{"formula": "HgAgNaGeSSe3", "sg": "P1, #1", "xc": "TM", "remark": "doubtful: it includes the strain energy of another functional's geometry", "alloy formation enthalpy from the Cm parent compounds Ag2HgGeSSe3 and Na2HgGeSSe3 [meV per atom]": 18.52}